DFT results

With PBEsol, we obtain for wz-AlN with a cation-site In concentration of 16.7% ((0001) film at -2% biaxial strain, one quasi-random Al40In8N48 cell) (remark: not checked against measurements) a longitudinal wave velocity along the c axis at constant electric displacement of 9.70 km s⁻¹.